DFT results

At the PBEsol + Boltzmann transport with a constant relaxation time level, ScPd$_2$Ga in #225 (r2SCAN structure) (remark: the same calculation in r2SCAN missed its lab check on Hall coefficients for a constant mean free path; the lattice has imaginary phonons at 295 K in one or more functionals) shows an ordinary R$_H$ (295 K, B → 0) of 0.472 ×10⁻¹⁰ m³/C.

According to HSE06 + Boltzmann transport with a constant relaxation time, LuNiSn4 in Cmmm (r2SCAN structure, axes a < c < b) (remark: the same calculation in r2SCAN missed its lab check on Hall coefficients for a constant mean free path; a component's sign depends on the scattering that is assumed; so anisotropic that a polycrystal's value can lie far from the mean) has a low-field Hall coefficient R$_0$ for H ∥ a at T = 295 K of 8.41 ×10⁻¹⁰ m³/C, an ordinary Hall effect (OHE) coefficient in a weak b-axis magnetic field at 295 K (negative for electrons) of -0.689 ×10⁻¹⁰ m³/C, an ordinary weak-field Hall coefficient at 295 K with the field along the c axis (negative for electron-like carriers) of 8.36 ×10⁻¹⁰ m³/C and a directional mean of the ordinary Hall coefficient for ω$_{cτ}$ ≪ 1 at 295 K (R$_H$ < 0 for electrons) of 5.36 ×10⁻¹⁰ m³/C.

At the r2SCAN + Boltzmann transport with a constant mean free path level, Mo3Te4 in R-3 (r2SCAN structure) (remark: this method missed its lab check; the mean Hall coefficient's sign depends on the scattering that is assumed; the bands' parts of the mean Hall coefficient nearly cancel, so unequal scattering could change even its sign) shows a low-field Hall coefficient R$_0$ for H ∥ a at T = 295 K of -33.5 ×10⁻¹⁰ m³/C, an ordinary weak-field Hall coefficient at 295 K with the field along the c axis (negative for electron-like carriers) of 68.1 ×10⁻¹⁰ m³/C and a directional mean of the ordinary Hall coefficient for ω$_{cτ}$ ≪ 1 at 295 K (R$_H$ < 0 for electrons) of 0.359 ×10⁻¹⁰ m³/C.

At the PBEsol + Boltzmann transport with a constant mean free path level, D022 NbPd$_3$ in #139 (r2SCAN structure) (remark: the same calculation in r2SCAN missed its lab check) shows a low-field Hall coefficient R$_0$ for H ∥ a at T = 295 K of 0.492 ×10⁻¹⁰ m³/C, an ordinary weak-field Hall coefficient at 295 K with the field along the c axis (negative for electron-like carriers) of -0.082 ×10⁻¹⁰ m³/C and a directional mean of the ordinary Hall coefficient for ω$_{cτ}$ ≪ 1 at 295 K (R$_H$ < 0 for electrons) of 0.300 ×10⁻¹⁰ m³/C.

At the r2SCAN + spin-orbit coupling + Boltzmann transport with a constant mean free path level, CsHgBr3 in Pm-3m (r2SCAN structure) (remark: the same calculation in r2SCAN missed its lab check; without dispersion, so weakly bound layers or chains may lie too far apart; the mean Hall coefficient's sign depends on the scattering that is assumed) shows an ordinary R$_H$ (295 K, B → 0) of 66.9 ×10⁻¹⁰ m³/C.

According to LAK + Boltzmann transport with a constant mean free path, B2 YAl (r2SCAN structure) (remark: the same calculation in r2SCAN missed its lab check) has an ordinary R$_H$ (295 K, B → 0) of -2.89 ×10⁻¹⁰ m³/C.

At the PBEsol + Boltzmann transport with electron-phonon scattering level, gamma-CuTi-type ZrAg (remark: the same calculation in r2SCAN missed its lab check on Hall coefficients for a constant mean free path) shows a low-field Hall coefficient R$_0$ for H ∥ a at T = 295 K of 2.51 ×10⁻¹⁰ m³/C, an ordinary weak-field Hall coefficient at 295 K with the field along the c axis (negative for electron-like carriers) of 0.509 ×10⁻¹⁰ m³/C, a directional mean of the ordinary Hall coefficient for ω$_{cτ}$ ≪ 1 at 295 K (R$_H$ < 0 for electrons) of 1.84 ×10⁻¹⁰ m³/C and a phonon-limited μ$_H$ at 295 K (from directional averages) of 13 cm² V⁻¹ s⁻¹.

According to HSE06 + Boltzmann transport with a constant relaxation time, LiCaSi$_2$ in #62 (r2SCAN structure, axes b < a < c) (remark: the same calculation in r2SCAN missed its lab check on Hall coefficients for a constant mean free path; so anisotropic that a polycrystal's value can lie far from the mean) has a low-field Hall coefficient R$_0$ for H ∥ a at T = 295 K of 5.13 ×10⁻¹⁰ m³/C, an ordinary Hall effect (OHE) coefficient in a weak b-axis magnetic field at 295 K (negative for electrons) of 21.9 ×10⁻¹⁰ m³/C, an ordinary weak-field Hall coefficient at 295 K with the field along the c axis (negative for electron-like carriers) of 4.65 ×10⁻¹⁰ m³/C and a directional mean of the ordinary Hall coefficient for ω$_{cτ}$ ≪ 1 at 295 K (R$_H$ < 0 for electrons) of 10.5 ×10⁻¹⁰ m³/C.

According to HSE06 + Boltzmann transport with a constant relaxation time, YNi3Ga2 in P6/mmm (r2SCAN structure) (remark: the same calculation in r2SCAN missed its lab check on Hall coefficients for a constant mean free path; the mean Hall coefficient's sign depends on the scattering that is assumed; so anisotropic that a polycrystal's value can lie far from the mean) has a low-field Hall coefficient R$_0$ for H ∥ a at T = 295 K of -0.870 ×10⁻¹⁰ m³/C, an ordinary weak-field Hall coefficient at 295 K with the field along the c axis (negative for electron-like carriers) of -1.47 ×10⁻¹⁰ m³/C and a directional mean of the ordinary Hall coefficient for ω$_{cτ}$ ≪ 1 at 295 K (R$_H$ < 0 for electrons) of -1.07 ×10⁻¹⁰ m³/C.

At the PBEsol + Boltzmann transport with a constant mean free path level, LiMgPdSn in F-43m (r2SCAN structure) (remark: the same calculation in r2SCAN missed its lab check) shows an ordinary R$_H$ (295 K, B → 0) of 2.48 ×10⁻¹⁰ m³/C.

At the r2SCAN + Boltzmann transport with a constant mean free path level, Li$_5$In$_4$ in #164 (r2SCAN structure) (remark: this method missed its lab check) shows a low-field Hall coefficient R$_0$ for H ∥ a at T = 295 K of 5.54 ×10⁻¹⁰ m³/C, an ordinary weak-field Hall coefficient at 295 K with the field along the c axis (negative for electron-like carriers) of 11.7 ×10⁻¹⁰ m³/C and a directional mean of the ordinary Hall coefficient for ω$_{cτ}$ ≪ 1 at 295 K (R$_H$ < 0 for electrons) of 7.59 ×10⁻¹⁰ m³/C.

According to PBEsol + Boltzmann transport with a constant relaxation time, gamma-MoNi$_3$ (r2SCAN structure, axes a < c < b) (remark: the same calculation in r2SCAN missed its lab check on Hall coefficients for a constant mean free path; a component's sign depends on the scattering that is assumed; so anisotropic that a polycrystal's value can lie far from the mean) has a low-field Hall coefficient R$_0$ for H ∥ a at T = 295 K of 3.12 ×10⁻¹⁰ m³/C, an ordinary Hall effect (OHE) coefficient in a weak b-axis magnetic field at 295 K (negative for electrons) of 1.75 ×10⁻¹⁰ m³/C, an ordinary weak-field Hall coefficient at 295 K with the field along the c axis (negative for electron-like carriers) of 0.784 ×10⁻¹⁰ m³/C and a directional mean of the ordinary Hall coefficient for ω$_{cτ}$ ≪ 1 at 295 K (R$_H$ < 0 for electrons) of 1.88 ×10⁻¹⁰ m³/C.

At the PBEsol + Boltzmann transport with a constant mean free path level, LaRhZn in #62 (r2SCAN structure, axes b < a < c) (remark: the same calculation in r2SCAN missed its lab check; a component's sign depends on the scattering that is assumed; so anisotropic that a polycrystal's value can lie far from the mean) shows a low-field Hall coefficient R$_0$ for H ∥ a at T = 295 K of -7.42 ×10⁻¹⁰ m³/C, an ordinary Hall effect (OHE) coefficient in a weak b-axis magnetic field at 295 K (negative for electrons) of -3.64 ×10⁻¹⁰ m³/C, an ordinary weak-field Hall coefficient at 295 K with the field along the c axis (negative for electron-like carriers) of 0.043 ×10⁻¹⁰ m³/C and a directional mean of the ordinary Hall coefficient for ω$_{cτ}$ ≪ 1 at 295 K (R$_H$ < 0 for electrons) of -3.67 ×10⁻¹⁰ m³/C.

At the r2SCAN + Boltzmann transport with a constant relaxation time level, ScNi$_2$Ga in #225 (r2SCAN structure) (remark: this method missed its lab check on Hall coefficients for a constant mean free path) shows an ordinary R$_H$ (295 K, B → 0) of 0.847 ×10⁻¹⁰ m³/C.

At the r2SCAN + spin-orbit coupling + Boltzmann transport with a constant relaxation time level, NbPt3 in P21/m (r2SCAN structure, axes a < b < c) (remark: the same calculation in r2SCAN missed its lab check on Hall coefficients for a constant mean free path; the mean Hall coefficient's sign depends on the scattering that is assumed; so anisotropic that a polycrystal's value can lie far from the mean) shows a directional mean of the ordinary Hall coefficient for ω$_{cτ}$ ≪ 1 at 295 K (R$_H$ < 0 for electrons) of -0.392 ×10⁻¹⁰ m³/C.

According to r2SCAN + spin-orbit coupling + Boltzmann transport with a constant relaxation time, Lu$_6$Ni$_2$Sn in #71 (r2SCAN structure, axes a < b < c) (remark: the same calculation in r2SCAN missed its lab check on Hall coefficients for a constant mean free path) has a low-field Hall coefficient R$_0$ for H ∥ a at T = 295 K of -1.76 ×10⁻¹⁰ m³/C, an ordinary Hall effect (OHE) coefficient in a weak b-axis magnetic field at 295 K (negative for electrons) of 4.76 ×10⁻¹⁰ m³/C, an ordinary weak-field Hall coefficient at 295 K with the field along the c axis (negative for electron-like carriers) of 11.3 ×10⁻¹⁰ m³/C and a directional mean of the ordinary Hall coefficient for ω$_{cτ}$ ≪ 1 at 295 K (R$_H$ < 0 for electrons) of 4.78 ×10⁻¹⁰ m³/C.

According to HSE06 + Boltzmann transport with a constant relaxation time, Ni$_{12}$P$_5$ in #87 (r2SCAN structure) (remark: the same calculation in r2SCAN missed its lab check on Hall coefficients for a constant mean free path) has a low-field Hall coefficient R$_0$ for H ∥ a at T = 295 K of 4.66 ×10⁻¹⁰ m³/C, an ordinary weak-field Hall coefficient at 295 K with the field along the c axis (negative for electron-like carriers) of 1.64 ×10⁻¹⁰ m³/C and a directional mean of the ordinary Hall coefficient for ω$_{cτ}$ ≪ 1 at 295 K (R$_H$ < 0 for electrons) of 3.65 ×10⁻¹⁰ m³/C.

At the r2SCAN + spin-orbit coupling + Boltzmann transport with a constant mean free path level, YCo2B2 in I4/mmm (r2SCAN structure) (remark: the same calculation in r2SCAN missed its lab check) shows a low-field Hall coefficient R$_0$ for H ∥ a at T = 295 K of 1.88 ×10⁻¹⁰ m³/C, an ordinary weak-field Hall coefficient at 295 K with the field along the c axis (negative for electron-like carriers) of 2.85 ×10⁻¹⁰ m³/C and a directional mean of the ordinary Hall coefficient for ω$_{cτ}$ ≪ 1 at 295 K (R$_H$ < 0 for electrons) of 2.20 ×10⁻¹⁰ m³/C.

At the PBEsol + Boltzmann transport with a constant relaxation time level, L10 PtCd (r2SCAN structure) (remark: the same calculation in r2SCAN missed its lab check on Hall coefficients for a constant mean free path; the mean Hall coefficient's sign depends on the scattering that is assumed) shows a low-field Hall coefficient R$_0$ for H ∥ a at T = 295 K of -0.383 ×10⁻¹⁰ m³/C, an ordinary weak-field Hall coefficient at 295 K with the field along the c axis (negative for electron-like carriers) of 1.35 ×10⁻¹⁰ m³/C and a directional mean of the ordinary Hall coefficient for ω$_{cτ}$ ≪ 1 at 295 K (R$_H$ < 0 for electrons) of 0.195 ×10⁻¹⁰ m³/C.

According to HSE06 + Boltzmann transport with a constant relaxation time, BaPtIn2 in Cmcm (r2SCAN structure, axes a < c < b) (remark: the same calculation in r2SCAN missed its lab check on Hall coefficients for a constant mean free path; the mean Hall coefficient's sign depends on the scattering that is assumed) has a low-field Hall coefficient R$_0$ for H ∥ a at T = 295 K of -2.38 ×10⁻¹⁰ m³/C, an ordinary Hall effect (OHE) coefficient in a weak b-axis magnetic field at 295 K (negative for electrons) of 4.94 ×10⁻¹⁰ m³/C, an ordinary weak-field Hall coefficient at 295 K with the field along the c axis (negative for electron-like carriers) of 1.45 ×10⁻¹⁰ m³/C and a directional mean of the ordinary Hall coefficient for ω$_{cτ}$ ≪ 1 at 295 K (R$_H$ < 0 for electrons) of 1.33 ×10⁻¹⁰ m³/C.

According to HSE06 + Boltzmann transport with a constant relaxation time, Ba$_3$Ir$_4$Ge$_{16}$ in #139 (r2SCAN structure) (remark: the same calculation in r2SCAN missed its lab check on Hall coefficients for a constant mean free path; a component's sign depends on the scattering that is assumed) has a low-field Hall coefficient R$_0$ for H ∥ a at T = 295 K of 3.12 ×10⁻¹⁰ m³/C, an ordinary weak-field Hall coefficient at 295 K with the field along the c axis (negative for electron-like carriers) of 0.466 ×10⁻¹⁰ m³/C and a directional mean of the ordinary Hall coefficient for ω$_{cτ}$ ≪ 1 at 295 K (R$_H$ < 0 for electrons) of 2.24 ×10⁻¹⁰ m³/C.

At the HSE06 + Boltzmann transport with a constant mean free path level, YPtSi in #62 (r2SCAN structure, axes b < a < c) (remark: the same calculation in r2SCAN missed its lab check; a component's sign depends on the scattering that is assumed; so anisotropic that a polycrystal's value can lie far from the mean) shows a low-field Hall coefficient R$_0$ for H ∥ a at T = 295 K of 4.76 ×10⁻¹⁰ m³/C, an ordinary Hall effect (OHE) coefficient in a weak b-axis magnetic field at 295 K (negative for electrons) of -0.971 ×10⁻¹⁰ m³/C, an ordinary weak-field Hall coefficient at 295 K with the field along the c axis (negative for electron-like carriers) of 3.39 ×10⁻¹⁰ m³/C and a directional mean of the ordinary Hall coefficient for ω$_{cτ}$ ≪ 1 at 295 K (R$_H$ < 0 for electrons) of 2.39 ×10⁻¹⁰ m³/C.

According to PBEsol + Boltzmann transport with a constant mean free path, Pd5HgSe in P4/mmm (r2SCAN structure) (remark: the same calculation in r2SCAN missed its lab check; a component's sign depends on the scattering that is assumed) has a low-field Hall coefficient R$_0$ for H ∥ a at T = 295 K of 4.46 ×10⁻¹⁰ m³/C, an ordinary weak-field Hall coefficient at 295 K with the field along the c axis (negative for electron-like carriers) of -2.02 ×10⁻¹⁰ m³/C and a directional mean of the ordinary Hall coefficient for ω$_{cτ}$ ≪ 1 at 295 K (R$_H$ < 0 for electrons) of 2.30 ×10⁻¹⁰ m³/C.

At the r2SCAN + spin-orbit coupling + Boltzmann transport with a constant mean free path level, MgIn3 in Pm-3m (r2SCAN structure) (remark: the same calculation in r2SCAN missed its lab check; the mean Hall coefficient's sign depends on the scattering that is assumed) shows an ordinary R$_H$ (295 K, B → 0) of 0.156 ×10⁻¹⁰ m³/C.